Computed values

Mg<sub>7</sub>Ga<sub>2</sub>Al<sub>2</sub> in C2/m was studied in DFT-r2SCAN, where its permittivity at 633 nm (ε1) equals -33 and its permittivity at 633 nm (ε2) equals 23. Within DFT-r2SCAN, Sc8CN3S4 in R-3m is found to have a permittivity at 633 nm (ε1) of 3.8 and a permittivity at 633 nm (ε2) of 3.3. MnPd<sub>3</sub> in Fm-3m was studied in DFT-r2SCAN, where its permittivity at 633 nm (ε1) equals -4.9 and its permittivity at 633 nm (ε2) equals 25. AuIn5 in C2/m was studied in DFT-r2SCAN, where its permittivity at 633 nm (ε1) equals -35 and its permittivity at 633 nm (ε2) equals 22. Within DFT-r2SCAN, RhPd2Pt in P4/mmm is found to have a permittivity at 633 nm (ε1) of -22 and a permittivity at 633 nm (ε2) of 24. Within r2SCAN+rVV10, CaIn<sub>2</sub>Bi<sub>2</sub> in Cmcm is found to have a permittivity at 633 nm (ε1) of -18 and a permittivity at 633 nm (ε2) of 28. Pt<sub>7</sub>Ge<sub>2</sub>B<sub>2</sub> in Cmmm was studied in DFT-r2SCAN, where its permittivity at 633 nm (ε1) equals -0.48 and its permittivity at 633 nm (ε2) equals 25. Ca<sub>2</sub>Pd<sub>3</sub>Ge<sub>4</sub>Si in P-4m2 was studied in DFT-r2SCAN, where its permittivity at 633 nm (ε1) equals -2.3 and its permittivity at 633 nm (ε2) equals 13. Within DFT-r2SCAN, YAg2SnS4 in I-4m2 is found to have a permittivity at 633 nm (ε1) of 7.7 and a permittivity at 633 nm (ε2) of 2.1. La6N3SeS2 in C2/m was studied in DFT-r2SCAN, where its permittivity at 633 nm (ε1) equals 1.3 and its permittivity at 633 nm (ε2) equals 1.2. MnNpO4 in Cmmm was studied in r2SCAN+U, where its permittivity at 633 nm (ε1) equals 5.7 and its permittivity at 633 nm (ε2) equals 2.3. TaSe2 in R-3m was studied in r2SCAN+rVV10, where its permittivity at 633 nm (ε1) equals -0.90 and its permittivity at 633 nm (ε2) equals 4.4. La2SiP in Cmcm was studied in r2SCAN+rVV10, where its permittivity at 633 nm (ε1) equals 7.4 and its permittivity at 633 nm (ε2) equals 11. Y<sub>3</sub>GeOS in P2<sub>1</sub>/m was studied in DFT-r2SCAN, where its permittivity at 633 nm (ε1) equals 5.6 and its permittivity at 633 nm (ε2) equals 8.2. Within DFT-r2SCAN, Hf<sub>3</sub>ZnN in Cmcm is found to have a permittivity at 633 nm (ε1) of 4.9 and a permittivity at 633 nm (ε2) of 18. ScPd5Al4 in P4/mmm was studied in DFT-r2SCAN, where its permittivity at 633 nm (ε1) equals -7.4 and its permittivity at 633 nm (ε2) equals 6.2.